Computed values

monoclinic GaB4As5 (Cm) was studied in HSE06, where its calculated largest Eg near the Fermi energy equals 1.056 eV and its calculated HOMO-LUMO gap equals 1.056 eV.